Computed values

With r²SCAN, we obtain for Te2Se (space group P2/c) a density of 5.15 g/cm³, an energy above competing phases of 39 meV/atom and a cohesive energy of 2.33 eV/atom. With r²SCAN, we obtain for the (10-2) surface of CsNb3Se3 (space group P21/m) a work function of 3.60 eV. Calculations on La2NiTiO6 (space group P21/m) with HSE06, on the structure from r²SCAN+U yield an electronic permittivity of 4.90. With r²SCAN, we obtain for Al₂TeO₆(112̄2) surface (space group P3̄1m, no. 162) a surface energy of 1.83 J/m2.